When Zn$_{2}$Hg$_{4}$Se$_{3}$S$_{3}$ in P1, #1 (cell parameters taken from Cd$_{2}$Hg$_{4}$Se$_{3}$S$_{3}$) is calculated with r²SCAN (remark: without LO-TO splitting), the highest zone-center phonon is 258 cm⁻¹.
We ran r²SCAN on Re$_{7}$Os in P$\bar{6}$m2, #187 and found that its longitudinal speed of sound in a polycrystal is 5.593 km/s, its transverse speed of sound in a polycrystal is 3.041 km/s and its elastic Debye temperature is 413.2 K.
We ran GGA-PBEsol on CsAsN2 in Fd-3m and found that its shear modulus (Hill average) is 71.66 GPa, its Young's modulus (Hill average) is 177.5 GPa, its elastic constant C11 is 165.1 GPa, its elastic constant C12 is 86.99 GPa, its elastic constant C44 is 107.5 GPa and its Poisson's ratio (Hill average) is 0.238.
We ran OFR2 on CaZn2La in Fm-3m and found that its formation energy is -0.30 eV per atom.